Simulation summary

compound & symmetry & case & method & result \\
\hline
orthorhombic TiMoPtCu & Pmmm, no. 47 & - & DFT-r2SCAN & volume 14.4 Å³ per atom \\
trigonal Y2ZrN3 & P-3m1, no. 164 & 16 GPa & DFT-HSE06 & calculated band gap 0.00 eV \\